Calculated properties

formula	space group	method	permittivity at 633 nm (ε1)	permittivity at 633 nm (ε2)
BaCu$_5$P$_3$	Cmcm, no. 63	r2SCAN meta-GGA	7.7	9.6